DFT results

Within r2SCAN+D4, HfY (P4/nmm, #129) is found to have a bulk modulus of 61 GPa.

Sc₂LuN₂ (P3̄m1, #164) was studied in r2SCAN+D4, where its bulk modulus equals 128 GPa.

Within DFT-r2SCAN, K6ZnGa4Ge17Si12 (F-43m) is found to have a bulk modulus of 64 GPa.

AgCs₂F₄ (Cmce, #64) was studied in DFT-r2SCAN, where its bulk modulus equals 31 GPa.

Within r2SCAN+rVV10, chalcopyrite copper aluminium diselenide is found to have a bulk modulus of 75 GPa. In experiments on CuAlSe2 (I-42d), the bulk modulus is 84 GPa (chalcopyrite).

NbTiN₂ (P6₃/mmc, #194) was studied in DFT-PBEsol, where its bulk modulus equals 319 GPa.

SnCuPdMg₂Sb (R3m, #160) was studied in r2SCAN+rVV10, where its bulk modulus equals 83 GPa.

Within DFT-r2SCAN, Ni₂Co (P3̄m1, #164) is found to have a bulk modulus of 220 GPa.

Within DFT-r2SCAN, Zr₄B₂BiS (P6̄m2, #187) is found to have a bulk modulus of 127 GPa.

V₃Ga₂K₃O₁₂ (C2/c, #15) was studied in r2SCAN+U, where its bulk modulus equals 93 GPa.

Within DFT-r2SCAN, SnAl₂ZnN₄ (I4̄2m, #121) is found to have a bulk modulus of 181 GPa.

2H-vanadium disulfide (P6₃/mmc, #194) was studied in r2SCAN+rVV10, where its bulk modulus equals 49 GPa.

Within r2SCAN+U, MnGeO₄ (Cmmm, #65) is found to have a bulk modulus of 251 GPa.

ZnBaSb₂ (I4/mmm, #139) was studied in r2SCAN+rVV10, where its bulk modulus equals 44 GPa.

Ba2Ge (Fm-3m) was studied in DFT-r2SCAN, where its bulk modulus equals 22 GPa.

Within r2SCAN+U, orthorhombic copper germanate is found to have a bulk modulus of 52 GPa. In experiments on CuGeO3 (Pmma), the bulk modulus is 39.5 GPa (orthorhombic, hydrostatic pressure medium, high-pressure X-ray diffraction).

Within r2SCAN+rVV10, ordered Hg₀.₂₅Cd₀.₇₅Se (P4̄3m, #215) is found to have a bulk modulus of 54 GPa.

Within DFT-r2SCAN, Gd₂Si₂O₇ (gadolinium pyrosilicate) (Fd3̄m, #227) is found to have a bulk modulus of 237 GPa.

Within r2SCAN+rVV10, Sb8Se3S9 (P-1) is found to have a bulk modulus of 29 GPa.

CdNdPO (P4/nmm, #129) was studied in DFT-r2SCAN, where its bulk modulus equals 76 GPa.

Ca₇Si₁₆O₃₉ (R3, #146) was studied in DFT-PBEsol, where its bulk modulus equals 63 GPa.

Within r2SCAN+rVV10, TaSi₂P₄ (R3m, #160) is found to have a bulk modulus of 53 GPa.

Ni₂LiAs (Fm3̄m, #225) was studied in DFT-r2SCAN, where its bulk modulus equals 145 GPa.

NiLu₂P₂ (P6₃/mmc, #194) was studied in DFT-r2SCAN, where its bulk modulus equals 120 GPa.